r2SCAN meta-GGA gives intermetallic TbRuGa$_{3}$ in Pm$\bar{3}$m a density of states within about 0.4 eV of the Fermi level of 0.459 states/eV per atom, a spin polarisation near the Fermi level of -22.39 % and a largest spin moment on one atom of 5.868 μB.